| Crystal | Symmetry | Method | Computed band gap [eV] |
|---|---|---|---|
| F6Fe2Mg | Pnnm | HSE06 | 3.84 |